| crystal | case | method | remark | isotropic hyperfine coupling constant of ¹⁷⁷Hf [MHz] | dipolar ¹⁷⁷Hf hyperfine coupling constant T (A∥ = a_iso + 2T) [MHz] |
|---|---|---|---|---|---|
| ferroelectric orthorhombic hafnium oxide | interstitial H complexed with an Y dopant on a Hf site, charge +1, spin 1/2, about C1 symmetry, nucleus: Hf with 7 O at 2.09 to 2.25 Å, 2.1 Å from the atom with the most spin | PBEsol on HSE06 geometries | the electron may be partly the host's own; the isotropic part lacks core polarization | -13.7 | -0.38 |